Relaxed structures from a DFT study of Co substituting for Ru at the coincidence interface of RuAl(110) with Si-terminated 3C-SiC(111)

They can include metastable forms and reference structures, such as a clean host or a free molecule. Learned potentials proposed many of the starting structures, and made any amorphous part.

A periodic cell (Al78C80CoRu77Si80, net moment 0.5 μB), relaxed in r2SCAN with the first 66 atoms held:
316
Lattice="-8.9482 8.4365 0 -5.9655 -12.6547 0 -0.5415 -0.1772 22.9711" pbc="T T T"
Si -8.289 -10.577 20.204
Si -5.266 -9.76 20.234
Si -10.53 -8.459 20.198
Si -4.512 -6.818 20.2
Si -12.781 -6.377 20.186
Si -9.772 -5.571 20.23
Si -6.78 -4.674 20.187
Si -14.988 -4.277 20.176
Si -3.815 -3.89 20.176
Si -11.979 -3.455 20.225
Si -9.026 -2.583 20.207
Si -6.049 -1.75 20.206
Si -3.044 -0.958 20.249
Si -11.249 -0.465 20.199
Si -8.294 0.38 20.213
Si -5.274 1.254 20.211
Si -10.504 2.497 20.154
Si -7.533 3.328 20.23
Si -9.776 5.386 20.202
Si -7.515 -7.658 20.253
C -7.003 -9.369 20.807
C -9.242 -7.257 20.842
C -3.278 -5.556 20.793
C -11.516 -5.171 20.834
C -8.513 -4.281 20.769
C -5.529 -3.414 20.829
C -2.553 -2.675 20.818
C -10.742 -2.168 20.755
C -12.961 -0.067 20.777
C -10.011 0.809 20.804
C -7.011 1.589 20.839
C -9.258 3.713 20.79
C -6.299 4.602 20.774
C -8.579 6.693 20.828
C -6.235 -6.356 20.936
C -13.73 -3.068 20.883
C -7.768 -1.312 20.882
C -4.812 -0.457 20.858
C -1.851 0.372 20.894
C -4.04 2.533 20.858
Ru -6.372 -0.106 22.499
Ru -6.388 -4.475 22.636
Ru -15.377 -4.432 22.608
Ru -3.488 -0.151 22.619
Ru -9.481 -8.559 22.699
Ru -6.478 -8.618 22.744
Ru -3.326 -4.41 22.695
Ru -9.369 -4.341 22.678
Ru -9.439 -0.077 22.74
Al -11.008 1.851 22.734
Al -10.937 -6.439 22.801
Ru -12.351 -4.352 22.76
Al -4.968 -2.362 22.795
Al -2.024 -2.256 22.817
Al -10.909 -2.214 22.808
Al -7.884 -2.237 22.832
Al -7.847 1.945 22.787
Ru -6.439 4.141 22.818
Al -7.944 6.161 22.79
Al -7.885 -10.7 22.891
Al -7.975 -6.51 22.857
Al -4.991 -6.472 22.894
Al -13.923 -2.303 22.874
Ru -12.575 -0.149 22.872
Al -4.851 2.02 22.853
Ru -9.382 3.953 22.886
Al -7.371 -4.164 1.832
Al -4.391 -4.185 1.838
Ru -5.882 -2.064 1.833
Al -4.426 0.042 1.847
Ru -8.904 2.206 1.818
Ru -8.887 6.346 1.833
Ru -5.904 -10.522 1.91
Al -10.324 -8.387 1.903
Al -7.415 -8.389 1.863
Ru -11.861 -6.278 1.897
Ru -5.918 -6.282 1.933
Ru -8.898 -6.248 1.89
Al -13.36 -4.181 1.901
Al -10.407 -4.149 1.914
Ru -8.872 -2.065 1.858
Ru -11.875 -2.037 1.889
Ru -2.936 -2.041 1.86
Al -10.335 0.041 1.903
Al -7.38 0.048 1.856
Al -1.398 0.023 1.886
Ru -11.867 2.126 1.906
Ru -2.897 2.122 1.905
Ru -5.884 2.152 1.854
Al -4.477 -8.396 1.987
Al -10.457 4.279 1.955
Al -7.354 4.276 1.988
Al -7.369 -10.495 4.027
Ru -8.869 -8.376 3.986
Ru -5.926 -8.378 4.024
Al -10.379 -6.259 4.007
Al -7.396 -6.255 4.021
Al -4.409 -6.268 4.043
Ru -14.848 -4.167 3.993
Ru -11.885 -4.156 4.004
Ru -2.948 -4.154 4.006
Ru -8.879 -4.145 3.97
Ru -5.893 -4.147 3.963
Al -13.36 -2.041 4.038
Al -10.39 -2.038 3.989
Al -7.39 -2.036 3.977
Al -4.405 -2.036 3.994
Al -1.428 -2.049 3.993
Ru -11.866 0.072 4.02
Ru -8.885 0.079 3.972
Ru -5.907 0.066 3.953
Ru -2.914 0.06 3.978
Al -10.379 2.179 4.019
Al -7.422 2.18 3.982
Al -4.416 2.169 3.995
Ru -8.909 4.281 4.003
Ru -5.888 4.279 3.995
Al -7.412 6.38 3.991
Al -10.384 -8.351 6.072
Al -7.379 -8.353 6.112
Al -4.419 -8.348 6.125
Ru -11.898 -6.236 6.1
Ru -8.877 -6.241 6.102
Al -13.382 -4.126 6.113
Al -10.378 -4.133 6.062
Al -7.396 -4.129 6.057
Al -4.409 -4.132 6.115
Ru -8.915 -2.016 6.08
Ru -5.9 -2.033 6.086
Ru -2.905 -2.027 6.125
Al -10.382 0.097 6.105
Al -7.409 0.089 6.069
Al -4.415 0.08 6.05
Al -1.418 0.08 6.098
Ru -8.91 2.21 6.149
Ru -5.931 2.193 6.081
Ru -2.915 2.189 6.086
Al -10.397 4.305 6.125
Al -7.416 4.299 6.073
Ru -8.894 6.403 6.14
Ru -5.896 -10.463 6.164
Ru -5.897 -6.239 6.158
Ru -11.866 -2.008 6.154
Ru -11.871 2.2 6.175
Al -10.378 -6.231 8.149
Ru -8.893 -4.125 8.145
Al -7.442 -2.005 8.088
Ru -5.888 0.087 8.138
Al -4.452 2.211 8.107
Al -7.413 -10.455 8.22
Ru -8.893 -8.347 8.153
Ru -5.94 -4.155 8.198
Ru -11.854 -4.114 8.177
Al -4.388 -2.022 8.193
Ru -8.901 0.136 8.202
Ru -2.939 0.09 8.181
Al -7.38 2.219 8.241
Ru -8.885 4.342 8.249
Ru -5.944 4.342 8.157
Ru -5.896 -8.302 8.264
Al -7.42 -6.252 8.265
Al -4.426 -6.201 8.345
Ru -14.868 -4.146 8.251
Ru -2.926 -4.109 8.283
Al -13.324 -1.991 8.284
Al -10.376 -1.974 8.261
Al -1.44 -1.999 8.298
Ru -11.881 0.174 8.274
Al -10.374 2.251 8.349
Al -7.417 6.453 8.282
Al -10.421 -8.316 10.103
Al -7.459 -8.42 10.177
Al -7.492 -4.158 10.193
Al -13.276 -4.048 10.193
Al -10.307 -4.004 10.2
Al -4.534 -3.991 10.182
Ru -6.017 -1.992 10.194
Al -4.442 0.002 10.24
Al -1.532 0.114 10.248
Al -7.306 0.175 10.173
Al -7.365 4.343 10.217
Al -10.306 4.388 10.232
Ru -5.896 -10.463 10.345
Al -4.427 -8.351 10.299
Ru -9.062 -6.214 10.345
Ru -8.78 -1.98 10.33
Al -10.381 0.145 10.251
Ru -5.733 2.191 10.347
Ru -2.995 2.197 10.325
Ru -11.851 -6.212 10.356
Co -2.962 -1.944 10.423
Ru -11.814 -1.979 10.464
Ru -8.79 2.165 10.53
Ru -3.065 -5.898 10.814
Ru -8.893 6.562 10.79
Ru -6.11 -6.293 10.866
Si -6.056 -1.71 12.549
Si -8.301 -10.592 12.6
Si -5.355 -9.804 12.582
Si -12.732 -6.42 12.565
Si -9.75 -5.538 12.568
Si -15.019 -4.245 12.634
Si -11.996 -3.323 12.613
Si -9.042 -2.566 12.638
Si -3.085 -0.916 12.581
Si -11.315 -0.618 12.637
Si -5.337 1.28 12.62
Si -10.377 2.393 12.565
Si -7.598 3.217 12.611
Si -10.564 -8.559 12.66
Si -7.583 -7.628 12.665
Si -4.522 -6.867 12.657
Si -6.791 -4.669 12.691
Si -3.803 -3.881 12.663
Si -8.322 0.428 12.659
Si -9.82 5.398 12.701
C -6.291 -6.392 13.222
C -3.27 -5.588 13.192
C -11.508 -5.091 13.19
C -4.809 -0.451 13.242
C -8.522 6.677 13.175
C -7.068 -9.326 13.285
C -9.315 -7.248 13.269
C -8.526 -4.27 13.288
C -5.533 -3.425 13.266
C -13.756 -3.029 13.294
C -2.586 -2.608 13.288
C -7.778 -1.296 13.27
C -13.039 -0.115 13.281
C -1.837 0.355 13.262
C -10.066 0.71 13.3
C -9.294 3.73 13.322
C -6.338 4.541 13.252
C -10.731 -2.201 13.409
C -7.05 1.607 13.371
C -4.057 2.462 13.353
Si -3.287 -5.578 15.131
Si -11.516 -5.117 15.121
Si -4.809 -0.461 15.143
Si -8.542 6.678 15.144
Si -7.058 -9.333 15.171
Si -9.292 -7.238 15.171
Si -6.287 -6.396 15.168
Si -8.532 -4.272 15.171
Si -5.543 -3.425 15.158
Si -13.762 -3.017 15.17
Si -2.589 -2.597 15.178
Si -10.758 -2.182 15.234
Si -7.785 -1.31 15.166
Si -13.02 -0.087 15.169
Si -1.835 0.366 15.157
Si -10.036 0.747 15.177
Si -7.043 1.622 15.213
Si -4.057 2.473 15.21
Si -9.292 3.722 15.186
Si -6.314 4.565 15.15
C -5.03 -5.137 15.742
C -6.55 -11.03 15.789
C -8.775 -8.913 15.826
C -5.798 -8.082 15.796
C -11.031 -6.81 15.766
C -8.024 -5.976 15.777
C -13.261 -4.719 15.76
C -10.266 -3.885 15.82
C -7.274 -3.013 15.788
C -4.309 -2.158 15.791
C -12.512 -1.768 15.813
C -1.326 -1.336 15.772
C -9.509 -0.918 15.828
C -6.53 -0.066 15.82
C -3.555 0.774 15.815
C -11.771 1.181 15.779
C -8.792 2.03 15.803
C -5.798 2.894 15.818
C -11.031 4.141 15.779
C -8.044 4.993 15.779
Si -6.545 -11.017 17.68
Si -8.776 -8.902 17.709
Si -5.789 -8.081 17.7
Si -11.027 -6.807 17.671
Si -8.024 -5.974 17.687
Si -5.038 -5.132 17.655
Si -13.258 -4.706 17.666
Si -10.267 -3.87 17.706
Si -7.279 -3.008 17.68
Si -4.31 -2.165 17.683
Si -12.503 -1.755 17.696
Si -1.327 -1.335 17.681
Si -9.514 -0.903 17.696
Si -6.535 -0.051 17.701
Si -3.556 0.784 17.7
Si -11.763 1.19 17.672
Si -8.778 2.038 17.685
Si -5.794 2.907 17.693
Si -11.027 4.148 17.67
Si -8.04 4.991 17.68
C -8.275 -10.608 18.321
C -5.285 -9.783 18.32
C -10.513 -8.484 18.301
C -7.509 -7.646 18.34
C -4.546 -6.812 18.302
C -12.771 -6.391 18.292
C -9.766 -5.565 18.32
C -6.768 -4.71 18.288
C -15.002 -4.278 18.293
C -3.811 -3.861 18.28
C -12.013 -3.457 18.313
C -9.003 -2.597 18.313
C -6.035 -1.745 18.322
C -3.061 -0.913 18.338
C -11.25 -0.49 18.293
C -8.269 0.354 18.322
C -5.282 1.218 18.325
C -10.518 2.456 18.279
C -7.53 3.297 18.313
C -9.775 5.409 18.294

A periodic cell (Al78C80CoRu77Si80, net moment 1.7 μB), relaxed in r2SCAN with the first 66 atoms held:
316
Lattice="-8.9482 8.4365 0 -5.9655 -12.6547 0 -0.5415 -0.1772 22.9711" pbc="T T T"
Si -8.289 -10.577 20.204
Si -5.266 -9.76 20.234
Si -10.53 -8.459 20.198
Si -4.512 -6.818 20.2
Si -12.781 -6.377 20.186
Si -9.772 -5.571 20.23
Si -6.78 -4.674 20.187
Si -14.988 -4.277 20.176
Si -3.815 -3.89 20.176
Si -11.979 -3.455 20.225
Si -9.026 -2.583 20.207
Si -6.049 -1.75 20.206
Si -3.044 -0.958 20.249
Si -11.249 -0.465 20.199
Si -8.294 0.38 20.213
Si -5.274 1.254 20.211
Si -10.504 2.497 20.154
Si -7.533 3.328 20.23
Si -9.776 5.386 20.202
Si -7.515 -7.658 20.253
C -7.003 -9.369 20.807
C -9.242 -7.257 20.842
C -3.278 -5.556 20.793
C -11.516 -5.171 20.834
C -8.513 -4.281 20.769
C -5.529 -3.414 20.829
C -2.553 -2.675 20.818
C -10.742 -2.168 20.755
C -12.961 -0.067 20.777
C -10.011 0.809 20.804
C -7.011 1.589 20.839
C -9.258 3.713 20.79
C -6.299 4.602 20.774
C -8.579 6.693 20.828
C -6.235 -6.356 20.936
C -13.73 -3.068 20.883
C -7.768 -1.312 20.882
C -4.812 -0.457 20.858
C -1.851 0.372 20.894
C -4.04 2.533 20.858
Ru -6.372 -0.106 22.499
Ru -6.388 -4.475 22.636
Ru -15.377 -4.432 22.608
Ru -3.488 -0.151 22.619
Ru -9.481 -8.559 22.699
Ru -6.478 -8.618 22.744
Ru -3.326 -4.41 22.695
Ru -9.369 -4.341 22.678
Ru -9.439 -0.077 22.74
Al -11.008 1.851 22.734
Al -10.937 -6.439 22.801
Ru -12.351 -4.352 22.76
Al -4.968 -2.362 22.795
Al -2.024 -2.256 22.817
Al -10.909 -2.214 22.808
Al -7.884 -2.237 22.832
Al -7.847 1.945 22.787
Ru -6.439 4.141 22.818
Al -7.944 6.161 22.79
Al -7.885 -10.7 22.891
Al -7.975 -6.51 22.857
Al -4.991 -6.472 22.894
Al -13.923 -2.303 22.874
Ru -12.575 -0.149 22.872
Al -4.851 2.02 22.853
Ru -9.382 3.953 22.886
Al -7.368 -4.186 1.83
Al -4.385 -4.205 1.835
Ru -5.878 -2.087 1.836
Ru -8.899 2.179 1.822
Ru -8.884 6.318 1.837
Ru -5.903 -10.549 1.91
Al -10.319 -8.414 1.907
Al -7.412 -8.411 1.864
Ru -11.859 -6.307 1.897
Ru -8.896 -6.274 1.888
Ru -5.914 -6.305 1.93
Al -13.359 -4.205 1.9
Al -10.401 -4.172 1.91
Ru -11.87 -2.06 1.888
Ru -8.866 -2.087 1.857
Ru -2.931 -2.065 1.864
Al -10.329 0.018 1.907
Al -7.373 0.027 1.861
Al -4.42 0.018 1.854
Al -1.396 -0.001 1.89
Ru -11.864 2.102 1.905
Ru -5.877 2.126 1.856
Ru -2.894 2.096 1.908
Al -4.473 -8.423 1.987
Al -7.35 4.245 1.991
Al -10.451 4.252 1.955
Al -7.366 -10.547 4.035
Ru -8.861 -8.432 3.991
Ru -5.918 -8.429 4.023
Al -10.371 -6.312 4.008
Al -7.394 -6.306 4.011
Al -4.401 -6.318 4.038
Ru -14.843 -4.218 3.998
Ru -11.877 -4.205 3.996
Ru -8.873 -4.196 3.965
Ru -5.881 -4.194 3.956
Ru -2.942 -4.201 4.006
Al -13.361 -2.091 4.027
Al -10.373 -2.084 3.989
Al -7.38 -2.085 3.978
Al -4.393 -2.084 4.004
Al -1.426 -2.099 4.003
Ru -11.856 0.025 4.023
Ru -8.873 0.033 3.98
Ru -5.895 0.016 3.965
Ru -2.907 0.008 3.992
Al -10.366 2.132 4.019
Al -7.409 2.131 3.981
Al -4.403 2.117 4.008
Ru -8.899 4.233 4.004
Ru -5.877 4.228 3.998
Al -7.403 6.331 3.997
Al -10.37 -4.204 6.047
Al -7.378 -4.201 6.039
Al -10.366 -8.433 6.08
Al -7.372 -8.438 6.115
Al -4.407 -8.414 6.122
Ru -11.881 -6.311 6.103
Ru -8.863 -6.325 6.097
Ru -5.899 -6.32 6.14
Al -13.367 -4.201 6.108
Al -4.403 -4.208 6.112
Ru -11.865 -2.077 6.126
Ru -8.887 -2.091 6.083
Ru -5.884 -2.101 6.095
Al -10.359 0.028 6.117
Al -7.4 0.012 6.086
Al -4.398 0.003 6.079
Al -1.413 0.003 6.12
Ru -5.919 2.115 6.087
Ru -2.897 2.097 6.113
Al -10.379 4.229 6.119
Al -7.398 4.228 6.07
Ru -8.886 6.331 6.146
Ru -5.882 -10.536 6.168
Ru -2.897 -2.102 6.16
Ru -11.858 2.139 6.158
Ru -8.886 2.133 6.151
Ru -8.881 -4.212 8.125
Al -7.405 -2.112 8.126
Al -4.435 2.108 8.106
Ru -8.868 -8.447 8.17
Al -10.349 -6.331 8.153
Ru -5.934 -4.252 8.184
Ru -14.84 -4.233 8.247
Ru -11.831 -4.201 8.168
Al -10.385 -2.078 8.176
Al -4.41 -2.141 8.246
Ru -5.881 -0.015 8.162
Ru -2.927 -0.041 8.249
Al -7.375 2.116 8.248
Ru -5.925 4.246 8.157
Ru -8.859 4.255 8.24
Al -7.38 -10.56 8.252
Ru -5.884 -8.396 8.258
Al -7.404 -6.348 8.27
Al -4.413 -6.304 8.295
Ru -2.898 -4.196 8.275
Al -13.299 -2.079 8.283
Al -1.411 -2.099 8.344
Ru -8.871 -0.011 8.259
Ru -11.861 0.075 8.255
Al -10.342 2.141 8.315
Al -7.39 6.367 8.285
Al -10.395 -8.42 10.106
Al -7.42 -8.525 10.2
Al -7.506 -4.216 10.159
Al -4.524 -4.203 10.152
Al -13.22 -4.12 10.184
Al -10.296 -4.137 10.159
Al -7.275 0.038 10.222
Al -10.252 4.212 10.228
Al -7.346 4.258 10.209
Al -4.403 -8.447 10.29
Co -8.866 -2.065 10.267
Ru -6.045 -2.131 10.278
Al -4.456 -0.145 10.276
Al -1.471 0.046 10.254
Al -10.405 0.133 10.251
Ru -5.715 2.086 10.327
Ru -2.991 2.088 10.333
Ru -5.836 -10.552 10.373
Ru -11.808 -6.311 10.353
Ru -9.018 -6.31 10.377
Ru -11.684 -2.06 10.465
Ru -8.756 2.071 10.545
Ru -11.962 2.23 10.651
Ru -6.064 -6.304 10.807
Ru -2.912 -2.297 10.845
Ru -8.817 6.535 10.778
Si -10.409 2.415 12.537
Si -8.306 -10.532 12.6
Si -5.371 -9.762 12.59
Si -7.596 -7.571 12.644
Si -4.512 -6.821 12.605
Si -12.741 -6.383 12.557
Si -9.753 -5.506 12.57
Si -15.009 -4.189 12.619
Si -11.994 -3.295 12.622
Si -9.05 -2.517 12.61
Si -6.084 -1.651 12.58
Si -5.359 1.332 12.625
Si -7.619 3.254 12.62
Si -10.578 -8.491 12.669
Si -6.786 -4.611 12.654
Si -3.859 -3.774 12.65
Si -3.128 -0.772 12.699
Si -11.32 -0.57 12.65
Si -8.338 0.509 12.664
Si -9.813 5.439 12.667
C -3.286 -5.5 13.134
C -6.292 -6.339 13.193
C -11.512 -5.059 13.193
C -2.591 -2.514 13.212
C -8.528 6.725 13.173
C -7.078 -9.269 13.283
C -9.323 -7.203 13.284
C -8.53 -4.223 13.26
C -5.558 -3.362 13.294
C -13.751 -2.982 13.304
C -7.81 -1.235 13.261
C -4.85 -0.383 13.289
C -13.045 -0.069 13.274
C -1.826 0.427 13.285
C -10.084 0.754 13.319
C -4.068 2.517 13.344
C -9.325 3.766 13.302
C -6.354 4.579 13.255
C -10.734 -2.161 13.408
C -7.061 1.662 13.395
Si -6.291 -6.363 15.146
Si -3.304 -5.534 15.106
Si -11.521 -5.089 15.122
Si -8.543 6.709 15.133
Si -7.065 -9.293 15.169
Si -9.296 -7.204 15.177
Si -8.538 -4.236 15.155
Si -5.563 -3.389 15.168
Si -13.763 -2.983 15.175
Si -2.601 -2.545 15.161
Si -10.763 -2.15 15.235
Si -7.804 -1.27 15.162
Si -4.831 -0.414 15.175
Si -13.027 -0.053 15.161
Si -1.832 0.411 15.175
Si -10.049 0.784 15.185
Si -7.054 1.663 15.225
Si -4.065 2.512 15.209
Si -9.307 3.758 15.17
Si -6.322 4.595 15.153
C -5.041 -5.103 15.736
C -6.55 -10.991 15.795
C -8.781 -8.881 15.829
C -5.803 -8.048 15.789
C -11.038 -6.782 15.768
C -8.026 -5.941 15.767
C -13.266 -4.69 15.76
C -10.27 -3.856 15.815
C -7.29 -2.976 15.788
C -4.316 -2.122 15.784
C -12.515 -1.733 15.813
C -1.331 -1.304 15.759
C -9.521 -0.883 15.834
C -6.551 -0.031 15.831
C -3.56 0.811 15.82
C -11.785 1.224 15.771
C -8.807 2.069 15.805
C -5.803 2.926 15.825
C -11.047 4.189 15.75
C -8.055 5.022 15.773
Si -6.547 -10.995 17.684
Si -8.779 -8.883 17.711
Si -5.793 -8.061 17.696
Si -11.031 -6.79 17.672
Si -8.026 -5.953 17.682
Si -5.045 -5.114 17.651
Si -13.26 -4.688 17.665
Si -10.27 -3.852 17.703
Si -7.288 -2.988 17.679
Si -4.312 -2.146 17.684
Si -12.506 -1.734 17.696
Si -1.331 -1.318 17.679
Si -9.521 -0.883 17.699
Si -6.546 -0.031 17.708
Si -3.56 0.807 17.705
Si -11.772 1.214 17.667
Si -8.786 2.061 17.686
Si -5.797 2.927 17.697
Si -11.036 4.173 17.659
Si -8.045 5.008 17.676
C -8.277 -10.59 18.322
C -5.287 -9.764 18.32
C -10.516 -8.468 18.303
C -7.512 -7.628 18.338
C -4.551 -6.794 18.301
C -12.775 -6.376 18.291
C -9.768 -5.549 18.317
C -6.772 -4.692 18.285
C -15.005 -4.262 18.289
C -3.816 -3.844 18.276
C -12.016 -3.44 18.311
C -9.009 -2.58 18.314
C -6.038 -1.728 18.32
C -3.064 -0.896 18.335
C -11.256 -0.468 18.292
C -8.277 0.374 18.324
C -5.286 1.234 18.326
C -10.526 2.479 18.272
C -7.534 3.314 18.313
C -9.78 5.425 18.288
